Within r2SCAN meta-GGA, BaAuZnIn (R3m, #160) is found to have a formation energy of -0.50 eV per atom.
Within LAK, CrMo2Ir6Zn3 (Cmmm) (remark: doubtful: it includes the strain energy of another functional's geometry) is found to have a formation energy of -0.26 eV per atom.
Within r2SCAN+SOC, WRuN (C2/m, #12) is found to have a formation energy of 0.06 eV per atom.
Hf3Cu2Zn (P4/mmm) was studied in DFT (PBEsol), where its formation energy equals -0.13 eV per atom.
Within SCAN, beryllia (P6_3/m, #176) (remark: doubtful: it includes the strain energy of another functional's geometry) is found to have a formation energy of -3.01 eV per atom. Measurements on BeO (wurtzite, P63mc) find a formation enthalpy of -609.6 kJ/mol (298 K).
BaLaTe2 (R-3m) was studied in MS2 (remark: doubtful: it includes the strain energy of another functional's geometry), where its formation energy equals -1.75 eV per atom.
La2Y2TeSe3At4 (Cm, #8) was studied in HSE06+D3(BJ), where its formation energy equals -1.88 eV per atom.
Within PET-MAD-S 1.6 (machine-learned potential), VMo3 (Immm) is found to have a formation energy of -0.11 eV per atom.